Simulation summary

According to rev-vdW-DF2//r2SCAN+rVV10, the removal of one surface atom as SiCl3(g) on Si(111), with one H on each top Si atom, after adsorbing 3.5 HCl per nm² (1.15 nm² cell) (remark: not checked against measurements; a rebuilt layer, which a real surface needn't reach; an upper bound) has a removal energy of the most easily removed site found, with surface species providing any ligands of 3.05 eV.